DFT results

Ru (P6_3/mmc), W impurity on the (0001) surface, W adsorbed at a terrace hcp site, unreconstructed stepped (01-19) surface with the A step (close-packed, square microfacet), 10.5 Å mean terrace width, A/B steps alternating, 1 W every 8.1 Å along the step direction / DFT (PBEsol) / perpendicular distance d_⊥ above the bulk-terminated terrace: 1.68 angstrom / d_min(W-Ru): 2.34 angstrom
Cu (Fm-3m), Ga impurity on the (100) surface, Ga terrace adatom, non-reconstructed (9 -1 1) slab, steps ∥ [011], 11.4 Å terraces, 7.6 Å of step per adatom / DFT (PBEsol) / perpendicular distance d_⊥ above the bulk-terminated terrace: 1.63 angstrom / d_min(Ga-Cu): 2.44 angstrom